First-principles data

Task: estimate the SCAN result for Ge7 Si5 (space group Pm).
Answer: volume per atom 21.6 Å³/atom

Task: estimate the r²SCAN result for C1 In2 Sn1 (space group P6₃/mmc).
Answer: heat of formation 0.60 eV atom⁻¹

Q: What does LDA give for Cd1 Pd2 (space group P6₃/mmc)?
A: The average DOS within approximately ±0.2 eV of the Fermi level is 0.342 states/eV per atom.

Task: estimate the PET-MAD-S 1.6 (machine-learned potential) result for HgInGa4Te8 (space group P-42m).
Answer: heat of formation -0.40 eV atom⁻¹

Q: What does PBEsol+DMFT give for O4 Ti1 W1 (space group I4₁md)?
A: The largest persistent d-electron local moment in the paramagnet is 0.086 μB, the largest instantaneous d-shell magnetic moment is 1.223 μB and the ratio of the quasiparticle effective mass to the band mass is 1.055.

Task: estimate the OFR2 result for In1 Se1 (space group I4/mmm) (-0.5% (001) biaxial strain).
Answer: volume per atom 24.2 Å³/atom

Task: estimate the TM result for Pd1 Y3 Zn2 (space group P4/mmm) (+2.4% axial strain along [001] at fixed cross-section).
Answer: average DOS within approximately ±0.2 eV of the Fermi level 0.735 states/eV per atom

Task: estimate the HSE06 result for Ti (space group P6/mmm) (+1% uniaxial deformation along [0001]) (remark: doubtful: the average over energy may be far from the value at the Fermi level itself, and can even change the other way).
Answer: average DOS within approximately ±0.2 eV of the Fermi level 0.483 states/eV per atom

Task: estimate the LDA result for BaZnO2 (space group P3121) (+2% uniaxial strain along [0001]).
Answer: calculated lowest direct bandgap 2.247 eV

Q: What does HSE06 give for fergusonite LuNbO₄ (space group C2/c) (+4.5% biaxial strain in (001), no Poisson relaxation)?
A: The optical absorption threshold at 10 per micron is 5.802 eV, the reflectance (589 nm) is 12.94 %, the RI at 589 nm is 2.124, the extinction coefficient at 589 nm is 0.000, the RI at 193 nm is 3.077 and the extinction coefficient at 193 nm is 0.822.

Q: What does MACE-MPA-0 (machine-learned potential) give for Mo1 N1 (space group P6₃/mmc) (+3% shear deformation between [0001] and [112̄0])?
A: The strain energy is 5.418 meV per atom and the shear stress component is 5.790 GPa.

Q: What does PET-OMAD-S (machine-learned potential) give for As1 B4 Ga1 Sb4 (space group Cm) (-3.6% (001) biaxial strain)?
A: The volume per atom is 17.7 Å³/atom.

Task: estimate the WC result for KLiZnTe2 (space group I-4m2).
Answer: G_VRH 11.21 GPa, E_Hill 29.03 GPa, C11 56.35 GPa, C12 7.07 GPa and C13 11.84 GPa

Task: estimate the HSE03 result for Ag1 B1 C4 P4 (space group P4̄3m).
Answer: calculated lowest direct bandgap 3.869 eV and 50th-percentile optical transition energy 5.525 eV

Task: estimate the optB88-vdW result for FeAuBi4 (space group P2/m) (on the lattice of FeAuSb4).
Answer: average DOS within approximately ±0.2 eV of the Fermi level 0.504 states/eV per atom

Task: estimate the HSE06 result for MnAl2TiO6 (space group R3) (-0.5% biaxial strain in the (0001) plane) (remark: not the ground state).
Answer: ε_zz (z normal to the (0001) plane) 0.334 %

Q: What does PBEsol give for ZrW2TiC4 (space group C2/m) (+2.4% biaxial strain in the (001) plane)?
A: The average DOS within approximately ±0.2 eV of the Fermi level is 0.333 states/eV per atom, the strain energy is 22.60 meV per atom and the mean in-plane normal stress in the tension-positive convention is 13.68 GPa.

Task: estimate the HSE06 result for Ba3 O6 W1 (space group Fm3̄m) (P = 10 GPa).
Answer: electron band mass 0.62 mₑ

Task: estimate the r²SCAN result for Ba1 Ca1 Mn1 O4 (space group Fmm2).
Answer: largest atomic spin magnetic moment 2.741 μB

Task: estimate the WC result for Fe1 Te1 (space group Fm3̄m) (remark: not the ground state).
Answer: magnetization M 1.32 μ_B/atom

Q: What does TASK give for B6NP5 (space group Pmm2)?
A: The direction-averaged hole mass m_h (harmonic mean) is 0.250 mₑ and the 50th-percentile optical transition energy is 7.107 eV.

Q: What does r²SCAN give for Pb4 Se1 Sn1 Te4 (space group I4/mmm)?
A: The crystal density is 7.620 g cm⁻³, the average nearest-neighbour interatomic distance is 3.156 Å, the lattice parameter a is 4.565 Å, the lattice parameter c is 32.15 Å and the average nearest-neighbor distance at the 6-coordinate Pb site is 3.229 Å.

Q: What does MACE-MPA-0 (machine-learned potential) give for Sn8S5SeTe2 (space group P2/m)?
A: The min. optical phonon freq. at Γ (imag. as negative) is -79.71 cm^-1.

Task: estimate the PBEsol result for Al2 Cd1 O4 (space group Imma).
Answer: volume per atom 10.6 Å³/atom